- TaLiO₃ (R3c), LiNbO₃-type, equibiaxial tensile strain in the (10-10) plane, relaxed along the plane normal: r²SCAN distance between the Li-O neighbours that the load stretches most (at 0% biaxial strain) 2.034 Å, distance between the Li-O neighbours that the load stretches most (at 0.8% biaxial strain) 2.062 Å, distance between the Li-O neighbours that the load stretches most (at 2% biaxial strain) 2.112 Å, distance between the Li-O neighbours that the load stretches most (at 4% biaxial strain) 2.235 Å